[HSE06-D3(BJ)//r2SCAN+rVV10] a-HfO2 (6.7 OH/nm²), reaction HfCl4 → HfCl3* + Cl* at a full inhibitor layer of isopropanol (bound by iPrOH + OH* → C3H7O* + H2O; 5.0 per nm²), 1.19 nm² supercell (remark: not checked against measurements; from a constrained structure, not a true saddle; one patch of a glass that a learned potential made): transition-state energy (relative to the separated reactants) = 0.61 eV, activation barrier (from the adsorbed state) = 1.19 eV, shift of the transition-state energy by the inhibitor (inhibited less uninhibited surface, each at its best site) = 2.98 eV
[transition-state theory on rev-vdW-DF2//r2SCAN+rVV10] rutile SnO2(110) with 4.7 nm⁻² terminal OH and 4.7 nm⁻² bridging OH, reaction O-H* + MoF6 → O-MoF5* + HF, 1.29 nm² periodic slab, gas held at 10 Pa (remark: this method missed its lab check on sticking probabilities; a lower path may exist; a proton moves first, over the path's highest saddle; includes a surface proton's move; other bonds change too; sensitive to the slab's thickness): Arrhenius activation energy of the reaction from the adsorbed state (250 °C) = 0.25 eV, log10 of the rate constant of the reaction from the adsorbed state in s⁻¹ (250 °C) = 11.1
[transition-state theory on rev-vdW-DF2//r2SCAN+rVV10] clean TiN(100) surface, MoO2Cl2 adsorbed on a full inhibitor layer of 1,2-ethanedithiol (bound by ethanedithiol → C2H5S2* + ½ H2; 3.4 per nm²), 1.78 nm² supercell (remark: not checked against measurements; the inhibitors move aside, over an unknown barrier; the reference layer relaxed to a lower form; with estimated vibrations): Arrhenius activation energy of molecular desorption (400 °C) = 1.63 eV, log10 of the rate constant of molecular desorption in s⁻¹ (250 °C) = 3.4, log10 of the rate constant of molecular desorption in s⁻¹ (400 °C) = 6.9, log10 of the rate constant of molecular desorption in s⁻¹ (550 °C) = 9.1
[transition-state theory on r2SCAN+rVV10] amorphous MoO3 with 4.1 OH/nm² (model of the native oxide on Mo), reaction Ru(EtCp)2 → C14H17Ru* + H* (by C-H scission; Ru(EtCp)2 = bis(ethylcyclopentadienyl)ruthenium) at a full inhibitor layer of butylphosphonic acid (bound by BuPO3H2 + OH* → PC4H10O3* + H2O; 3.4 per nm²), 1.46 nm² periodic slab, gas held at 10 Pa (remark: not checked against measurements; a structure isn't fully relaxed; from a constrained structure, not a true saddle; one patch of a glass that a learned potential made; with estimated vibrations): Arrhenius activation energy of the reaction from the adsorbed state (250 °C) = 2.28 eV, log10 of the rate constant of the reaction from the adsorbed state in s⁻¹ (250 °C) = -8.4, log10 of the reverse rate constant in s⁻¹ (250 °C) = -0.9, log10 of the forward rate per site in s⁻¹, ignoring the reverse reaction (250 °C) = -17.3
[transition-state theory on rev-vdW-DF2//r2SCAN+rVV10] clean ruthenium (0001) surface, reaction [C3H3N2]* + Ru(tmm)(CO)3 → [C3H3N2]Ru(tmm)(CO)2* + CO (Ru(tmm)(CO)3 = tricarbonyl(trimethylenemethane)ruthenium) at a full inhibitor layer of imidazole (bound by imidazole → C3H3N2* + ½ H2; 4.4 per nm²), 1.57 nm² periodic slab, gas held at 10 Pa (remark: not checked against measurements; a spectator ligand has slipped on or left its metal; an unconfirmed saddle; the top may be a constrained point on the way into the layer; with estimated vibrations): log10 of the rate constant of the reaction from the adsorbed state in s⁻¹ (250 °C) = -1.7
[transition-state theory on r2SCAN+rVV10] amorphous SiO2 with 4.1 OH per nm², reaction O-H* + Ru(EtCp)2 → O-Ru(EtCp)* + EtCpH (Ru(EtCp)2 = bis(ethylcyclopentadienyl)ruthenium) at a full inhibitor layer of benzoic acid (bound by PhCOOH + OH* → C7H5O2* + H2O; 3.4 per nm²), less one molecule per cell,, 1.45 nm² cell, gas at 10 Pa (remark: not checked against measurements; one patch of a glass that a learned potential made; the slab has a lower form; with estimated vibrations): Arrhenius activation energy of the reaction from the adsorbed state (250 °C) = 3.66 eV, log10 of the rate constant of the reaction from the adsorbed state in s⁻¹ (250 °C) = -24.2, log10 of the reverse rate constant in s⁻¹ (250 °C) = 7.0, log10 of the reaction probability per collision (250 °C) = -31.5
[r2SCAN+rVV10] a-Al2O3 (7.2 OH/nm²), reaction MoCl5 → MoCl4* + Cl* at a full inhibitor layer of octylphosphonic acid (bound by OctPO3H2 → OctPO3H2*; 4.5 per nm²), less one molecule per cell,, 1.11 nm² supercell (remark: an unconfirmed saddle; one patch of a glass that a learned potential made; the reference layer relaxed to a lower form; the slab has a lower form): reacting Mo-O distance at the transition state = 2.01 Å, reacting Cl-Al distance at the transition state = 2.56 Å, reacting Mo-Cl distance at the transition state = 2.51 Å, reacting O-Al distance at the transition state = 2.31 Å
[transition-state theory on r2SCAN+rVV10] clean copper (100) surface, reaction Ru(EtCp)2 → C14H17Ru* + H* (by C-H scission; Ru(EtCp)2 = bis(ethylcyclopentadienyl)ruthenium), 1.01 nm² periodic slab, gas held at 10 Pa (remark: this method missed its lab check on sticking probabilities; assumes that the H is carried off; crowded by its periodic images): log10 of the net rate per site in s⁻¹, ignoring competing reactions (150 °C) = 1.6, log10 of the net rate per site in s⁻¹, ignoring competing reactions (250 °C) = 1.8, log10 of the net rate per site in s⁻¹, ignoring competing reactions (350 °C) = 1.4, log10 of the net rate per site in s⁻¹, ignoring competing reactions (450 °C) = 1.2
[HSE06-D3(BJ)//r2SCAN+rVV10] native oxide of Co metal (wurtzite CoO(0001) model, 5.7 bridging OH groups per nm²), reaction [C6H6N]* + Ru(tmm)(CO)3 → [C6H6N]Ru(tmm)(CO)2* + CO (Ru(tmm)(CO)3 = tricarbonyl(trimethylenemethane)ruthenium) at a full inhibitor layer of aniline (bound by aniline + OH* → C6H6N* + H2O; 3.6 per nm²), less one molecule per cell,, 1.40 nm² supercell (remark: not checked against measurements; other bonds change too): reaction energy (from the separated reactants to the adsorbed products) = 1.40 eV, reaction energy (from the separated reactants to the separated products) = 1.54 eV
[r2SCAN+rVV10] clean tungsten (110) surface, (diisopropylamino)silane adsorbed on a full inhibitor layer of aniline (bound by aniline → C6H6N* + ½ H2; 2.7 per nm²), 1.48 nm² supercell (remark: not checked against measurements; the inhibitors move aside, over an unknown barrier): molecular adsorption energy (negative if bound) = -1.81 eV
[transition-state theory on r2SCAN+rVV10] NH2- and H-passivated Si(100)-(2×1) with one of each on every dimer and the NH2 groups lined up on a single side of the row, HfCl4 adsorbed, 1.18 nm² periodic slab, gas held at 10 Pa (remark: not checked against measurements): log10 of the equilibrium fractional coverage by the intact molecule, ignoring reactions (250 °C) = 0.0
[optB88-vdW//r2SCAN+rVV10] NH2/NH-terminated amorphous Si3N4 (4.3 NH2/nm², 4.3 NH/nm²), reaction [C8H17O3P]H* + HfCl4 → [C8H17O3P]HfCl3* + HCl at a full inhibitor layer of octylphosphonic acid (bound by OctPO3H2 + NH2* → PC8H18O3* + NH3; 4.3 per nm²), less one molecule per cell,, 1.16 nm² supercell (remark: not checked against measurements; from a constrained structure, not a true saddle; its edge-sharing tetrahedra may be unusually reactive; one patch of a glass that a learned potential made; the reference layer relaxed to a lower form; the slab has a lower form; the top may be a constrained point on the way into the layer): transition-state energy (relative to the separated reactants) = -0.27 eV
[r2SCAN+rVV10] clean platinum (111) surface, tetrakis(dimethylamido)hafnium adsorbed on a full inhibitor layer of butanal (bound by butanal → C4H7O* + ½ H2; 5.4 per nm²), less one molecule per cell,, 1.67 nm² supercell (remark: not checked against measurements; the reference layer relaxed to a lower form): molecular adsorption energy (negative if bound) = -0.79 eV
[optB88-vdW//r2SCAN+rVV10] hydroxylated hexagonal La2O3(0001), with 10.0 OH per nm², reaction [C6H6N]* + MoO2Cl2 → Cl* + [C6H6N]MoO2Cl at a full inhibitor layer of aniline (bound by aniline + OH* → C6H6N* + H2O; 3.3 per nm²), 1.20 nm² cell (remark: not checked against measurements; other bonds change too; the separated products may be too high; the slab has a lower form; the surface has many forms, and lower ones may exist): reaction energy (from the separated reactants to the separated products) = -0.78 eV
[optB88-vdW//r2SCAN+rVV10] hydroxylated m-ZrO2(-111), bridging OH coverage 4.5 nm⁻², reaction O-H* + Ru(acac)3 → O-Ru(acac)2* + Hacac (Ru(acac)3 = tris(acetylacetonato)ruthenium), 1.33 nm² supercell (remark: not checked against measurements): reaction energy (from the separated reactants to the adsorbed products) = -1.59 eV, reaction energy (from the separated reactants to the separated products) = 0.24 eV, reaction energy (from the separated reactants to the separated products, with the surface annealed) = -0.95 eV, desorption energy of the gaseous product = 1.83 eV
[transition-state theory on optB88-vdW//r2SCAN+rVV10] OH-terminated wurtzite ZnO(0001) with a bridging hydroxyl density of 5.6 nm⁻², reaction O-[C3H9Si]* + Hf(NMe2)4 → O-Hf(NMe2)3* + [C3H9Si]NMe2 (Hf(NMe2)4 = tetrakis(dimethylamido)hafnium) at a full inhibitor layer of (dimethylamino)trimethylsilane (bound by SiMe3(NMe2) + H* → SiC3H9* + C2H7N; 2.8 per nm²), 1.44 nm² periodic slab, gas held at 10 Pa (remark: not checked against measurements; a higher saddle may lie on the way; from a constrained structure, not a true saddle; the polar slab has an unscreened field; with estimated vibrations): log10 of the rate constant of the reaction from the adsorbed state in s⁻¹ (250 °C) = -23.1
[RPBE//r2SCAN+rVV10] bare Mo(110), inhibitor layer of (dimethylamino)dimethyl(3,3,3-trifluoropropyl)silane (bound by SiMe2(C2H4CF3)(NMe2) → SiC7H15NF3* + ½ H2), 1.54 nm² cell (remark: r2SCAN+rVV10 missed its lab check on layers' densities and losses): saturation coverage (until sites run out or further molecules gain over 1.1 eV less than the first) = 2.0 molecules per nm²
[rev-vdW-DF2//r2SCAN+rVV10] bare TaN(100), cubic phase, distorted, inhibitor layer of 3-hexyne (bound by hexyne → C6H9* + ½ H2), 1.54 nm² supercell (remark: r2SCAN+rVV10 missed its lab check on layers' densities and losses; its electronic state is in doubt): reaction energy per added molecule (from 0 to 0.6 per nm²) = -2.00 eV